With r2SCAN+rVV10, we obtain for monoclinic ZrO₂ of space group P21/c doped with Gd (12.5% of cation sites) and Ti (6.25% of cation sites), compensated by vacancies on 3.12% of O sites (fully relaxed, single Zr₂₆Gd₄Ti₂O₆₂ SQS) (remark: not checked against measurements) a K_VRH of 143 GPa and a polycrystalline shear modulus in the Hill approximation of 81 GPa.
With DFT (PBEsol), we obtain for polar orthorhombic (Pca21) HfO₂ with Pb on 3.12% of the cation sites and compensating vacancies on 1.56% of the O sites (fully relaxed, single Hf₃₁PbO₆₃ SQS) (remark: not checked against measurements) a K_VRH of 205 GPa and a polycrystalline shear modulus in the Hill approximation of 106 GPa.
Calculations on monoclinic P21/c HfO₂ with 6.25% Sn substitution on the cation sublattice and 1.56% uncompensated vacancies on the O sublattice (fully relaxed, single Hf₃₀Sn₂O₆₃ SQS) with r2SCAN+rVV10 (remark: not checked against measurements) yield a K_VRH of 173 GPa and a polycrystalline shear modulus in the Hill approximation of 91 GPa.
Calculations on 12.5% Ce-substituted polar orthorhombic HfO₂ (space group Pca21), clustered dopant configuration (no applied stress or strain, modeled with a Hf₂₈Ce₄O₆₄ cell) with hybrid DFT (HSE06) (remark: not checked against measurements) yield a K_VRH of 212 GPa and a polycrystalline shear modulus in the Hill approximation of 107 GPa.
With r2SCAN+rVV10, we obtain for P42/nmc tetragonal HfO₂ containing 6.25% aluminum and 6.25% vanadium on the metal sites (fully relaxed, single Hf₂₈Al₂V₂O₆₄ SQS) (remark: not checked against measurements; the tetragonal cell is distorted, and is tetragonal only on average) a K_VRH of 206 GPa and a polycrystalline shear modulus in the Hill approximation of 60 GPa.
Calculations on Y:ZrO₂ (polar Pca2_1, 12.5% cation substitution, dopants clustered on adjacent sites, compensating vacancies on 3.12% of O sites) (no applied stress or strain, modeled with a Zr₂₈Y₄O₆₂ cell) with DFT (r2SCAN) (remark: not checked against measurements; the polar phase is strongly distorted) yield a K_VRH of 200 GPa and a polycrystalline shear modulus in the Hill approximation of 87 GPa.
With r2SCAN+rVV10, we obtain for ZrO₂ in the tetragonal P42/nmc structure with Sc replacing 3.12% of the cations and F replacing 1.56% of the anions (fully relaxed, single Zr₃₁ScO₆₃F SQS) (remark: not checked against measurements) a K_VRH of 191 GPa and a polycrystalline shear modulus in the Hill approximation of 75 GPa.
Calculations on polar orthorhombic (Pca21) ZrO2 with Y on 12.5% of the cation sites and W on 6.25% of the cation sites (stress-free, one quasi-random Zr26Y4W2O64 cell) with DFT (r2SCAN) (remark: not checked against measurements) yield a K_VRH of 175 GPa and a polycrystalline shear modulus in the Hill approximation of 91 GPa.
Calculations on orthorhombic Pca2_1 Hf₀.₅Zr₀.₅O₂ with La and Sc on 6.25% and 6.25% of the cation sites and compensating V_O on 3.12% of the O sites (fully relaxed, single Hf₁₄Zr₁₄La₂Sc₂O₆₂ SQS) with DFT (PBEsol) (remark: not checked against measurements; the polar phase is strongly distorted) yield a K_VRH of 198 GPa and a polycrystalline shear modulus in the Hill approximation of 82 GPa.
Calculations on orthorhombic Pca2_1 HfO₂ with Gd and Si on 6.25% and 3.12% of the cation sites and compensating V_O on 1.56% of the O sites (fully relaxed, single Hf₂₉Gd₂SiO₆₃ SQS) with DFT (PBEsol) (remark: not checked against measurements) yield a K_VRH of 200 GPa and a polycrystalline shear modulus in the Hill approximation of 93 GPa.
With DFT (r2SCAN), we obtain for polar orthorhombic (Pca21) HfO2 with Ta on 12.5% of the cation sites and N on 6.25% of the anion sites (stress-free, one quasi-random Hf28Ta4O60N4 cell) (remark: not checked against measurements) a K_VRH of 224 GPa and a polycrystalline shear modulus in the Hill approximation of 119 GPa.
With DFT (LDA), we obtain for polar orthorhombic (Pca21) Hf0.5Zr0.5O2 with Nb on 6.25% of the cation sites and N on 3.12% of the anion sites (stress-free, one quasi-random Hf15Zr15Nb2O62N2 cell) (remark: not checked against measurements) a K_VRH of 231 GPa and a polycrystalline shear modulus in the Hill approximation of 114 GPa.
With DFT (PBEsol), we obtain for polar orthorhombic (Pca21) HfO2 with La on 12.5% of the cation sites, Ti on 6.25% of the cation sites and compensating vacancies on 3.12% of the O sites (stress-free, one quasi-random Hf26La4Ti2O62 cell) (remark: not checked against measurements; the polar phase is strongly distorted; uncertain, as one strain is very soft) a K_VRH of 166 GPa and a polycrystalline shear modulus in the Hill approximation of 62 GPa.
Calculations on Sn-alloyed polar Pca2₁ ZrO₂ with Sn on 6.25% of cation sites (fully relaxed, single Zr₃₀Sn₂O₆₄ SQS) with DFT (r2SCAN) (remark: not checked against measurements) yield a K_VRH of 177 GPa and a polycrystalline shear modulus in the Hill approximation of 101 GPa.
Calculations on Lu,Ta-codoped polar orthorhombic ZrO₂ (Pca2₁) with 6.25% Lu and 6.25% Ta on the cation sites (fully relaxed, single Zr₂₈Lu₂Ta₂O₆₄ SQS) with DFT (LDA) (remark: not checked against measurements) yield a K_VRH of 223 GPa and a polycrystalline shear modulus in the Hill approximation of 109 GPa.
Calculations on polar orthorhombic (Pca21) HfO2 with N on 3.12% of the anion sites and F on 3.12% of the anion sites (no applied stress or strain, modeled with a Hf₃₂O₆₀N₂F₂ cell) with hybrid DFT (HSE06) (remark: not checked against measurements) yield a K_VRH of 222 GPa and a polycrystalline shear modulus in the Hill approximation of 117 GPa.